First-principles data

Within scalar-relativistic r2SCAN, the krypton–rubidium neutral-atom pair in isolation (μ < 0 if Rb is δ−, lowest-energy electronic solution found) is found to have a dipole moment (3.5 Å apart) of -1.66 D and a dipole moment (3.75 Å apart) of -1.40 D.

A C atom (in C6H10; bonded to 2 C, and to Cl of the surface) of reacted 3-hexyne (turned into C6H10Cl (with Cl from the slab, on Si)) on Cl-terminated Si(100)-(2×1) (one Cl per dimer atom) (coverage = 0.85/nm2) was studied in HSE06 ΔSCF on r2SCAN+rVV10 geometries (remark: other products may be lower), where its core-level C 1s binding energy (from the vacuum level of the adsorbate-free surface, calibrated to one measured line) equals 290.91 eV.

An O atom (bonded to 4 In; 2.79 Å from the defect) at interstitial H (charge -1; as H on metal; nearest metals In at 1.8 Å, In at 2.1 Å, In at 2.9 Å, In at 2.9 Å and In at 3.2 Å) in a-In–Ga–Zn–O with cation ratio In:Ga:Zn = 10:1:1 was studied in HSE06 on r2SCAN geometries (remark: such values missed their lab check; a learned potential made the glass; usually not the lowest form at this charge), where its quadrupole coupling C_Q of ¹⁷O equals -2.18 MHz.

the reaction Al(N(CH3)2)(MeCp)* → Al(N(CH3)2)* + (MeCp)* on Al/Sc-terminated Al3Sc(111) was studied in rev-vdW-DF2 (remark: the surface itself rearranges), where its Al-C distance in the transition state (breaking bond) equals 2.58 Å, its magnitude of the transition state's imaginary frequency (rigid slab) equals 42 cm-1 and its zero-point correction to the forward barrier equals -0.01 eV.

an unsupported 8-cation-layer HfO$_{2}$ (100) slab cleaved from the tetragonal P42/nmc phase (indexed in a 3.6 × 3.6 × 5.2 Å basis, double-sided H$_{2}$O adsorption, 5 per side per 37 Å² cell) was studied in one-shot HSE06 on r2SCAN+rVV10 orbitals and geometries (remark: the same calculation in r2SCAN+rVV10 missed its lab check; it may have no barrier to the lower form; only metastable), where its surface energy (mean of both faces, relative to the crystal and free H2O at 0 K) equals -0.64 J/m².

The etch step HF(g) → F (on 2 Cu) + H (on 2 Cu) (HF breaking its H-F bond) on bare Cu(100) (1.01 nm² cell) was studied in rev-vdW-DF2//r2SCAN+rVV10 (remark: not checked against measurements), where its activation barrier (from the adsorbed state) equals 0.56 eV, its transition-state energy (relative to the separated reactants) equals 0.41 eV, its reverse barrier equals 0.76 eV and its overall barrier (largest rise from any state to a later one) equals 0.56 eV.

The (B$_{\mathrm{Si}}$–C$_{\mathrm{N}}$) defect complex in β-silicon nitride (charge +1, spin 1/2, on the N site with 3 Si at a mean 1.73 Å, about C1 symmetry, nucleus: B with 3 N at 1.47 to 1.50 Å, part of the defect, 2.72 Å from the atom with the most spin) was studied in HSE06 (remark: in a test radical the isotropic part was over 25% off the all-electron value), where its principal ¹¹B hyperfine value (smallest in size) equals 0.81 MHz, its principal ¹¹B hyperfine value (middle in size) equals -1.78 MHz, its principal ¹¹B hyperfine value (largest in size) equals -2.23 MHz and its core-polarization part of the isotropic ¹¹B hyperfine coupling equals 0.66 MHz.

A surface Al atom (bonded to 6 Ru and Al, and to N of the adsorbate; level with the adsorbate-free surface's top heavy atom) beside reacted NF3 (split into N (on Al and Ru) and 3 × F (on Al and Ru)) on clean RuAl(110) (coverage = 1.00/nm2) was studied in RPBE ΔSCF on r2SCAN+rVV10 geometries (remark: its lab check passed, but had no case like this; its calibration, in a metal, may not carry over; other products may be lower), where its core-level Al 2p3/2 binding energy (from the Fermi level, calibrated to one measured line) equals 72.29 eV.